Simulation summary

Q: What does PBEsol give for zinc blende BeS (F-43m) (-1.5% biaxial strain in the (111) plane, other dimensions held)?
A: The energy relative to the unstrained structure is 5.208 meV atom⁻¹ and the direction-averaged in-plane stress σip (positive for tension) is -3.975 GPa.

Q: What does PBEsol give for CaAg2S2 (P-3m1) (remark: doubtful)?
A: The average high-frequency dielectric constant is 8.030 and the mean long-wavelength refractive index is 2.834.